r2SCAN meta-GGA predicts that Zr3SiN (Cmcm) has a calculated density of 6.31 g/cm3, a signed distance to the hull of all other phases (positive above) of -25 meV per atom, a cohesive energy E_c of 6.61 eV per atom and an electronic density of states at the Fermi level N(E_F) of 0.43 per eV per atom.